Calculated properties

| Formula | Space group | Theory | Energy of formation [eV/atom] |
|---|---|---|---|
| BiCsO5Sr2 | Immm, no. 71 | r2SCAN meta-GGA | -2.11 |
| Co6FeMn | Amm2, no. 38 | r2SCAN meta-GGA | -0.11 |
| AsKLi2S4 | I-42m, no. 121 | r2SCAN meta-GGA | -1.00 |
| Br2CeH | R3m, no. 160 | r²SCAN+rVV10 | -1.74 |
| CaAgAl4 | Cmcm | r2SCAN meta-GGA | -0.19 |
| Cs2KInCl6 | Fm-3m | r²SCAN+rVV10 | -2.06 |
| Ba2Pt3AuGe4 | P-4m2 | r2SCAN meta-GGA | -0.73 |
| BiCu3O6 | Cmmm | r2SCAN meta-GGA | -0.72 |
| Zr4MoRu3 | P4/mmm | r2SCAN meta-GGA | -0.52 |
| Sn3As | Pmm2 | r²SCAN+rVV10 | 0.03 |
| C6H6Br2Cl2CuN4 | P21/c, no. 14 | r²SCAN+rVV10 | -0.09 |
| NbRuTe | R-3m | r²SCAN+rVV10 | -0.33 |
| CaMg2O6W | R3, no. 146 | r2SCAN meta-GGA | -2.83 |
| perovskite-type BCeRh3 | - | r2SCAN meta-GGA | -0.80 |
| OPuSbSe2 | P4/nmm, no. 129 | r²SCAN+rVV10 | -1.68 |
| YbBr2 (ytterbium(II) bromide) | Pnnm, no. 58 | r²SCAN+rVV10 | -2.17 |